With PBEsol, we obtain for Si: the Si(001) surface with 1 Cl, 1 Ge and 3 Si added, structure 3bd5d1 an energy relative to the initial configuration of -0.30 eV.